## HfVSi (P4/nmm)
r²SCAN results
percent expansion of the a axis for 1% volume expansion: 0.35
percent change in lattice parameter c per 1% change in volume: 0.30

## scheelite zirconium germanate, at T = 300 K
r²SCAN results
cubic force at classical thermal amplitudes (% of harmonic): 12
percent of heat-carrying phonon scattering due to four-phonon processes: 2
coherence contribution to lattice thermal conductivity in percent: 3

## Ba4Sn2O (P21/m)
HSE06 with spin–orbit coupling results
thermoelectric power of the undoped crystal at 300 K with density-of-states scattering: 3 uV/K
thermoelectric power of the undoped crystal at 600 K with density-of-states scattering: 32 uV/K
thermoelectric power of the undoped crystal at 900 K with density-of-states scattering: 36 uV/K

## ZrTeO5 (C2/c), electrons
r²SCAN with spin–orbit coupling results
max. power factor/τ (T = 300 K): 3.7 ×10¹⁰ W/(m K² s)
max. power factor/τ (T = 600 K): 10 ×10¹⁰ W/(m K² s)
max. power factor/τ (T = 900 K): 21 ×10¹⁰ W/(m K² s)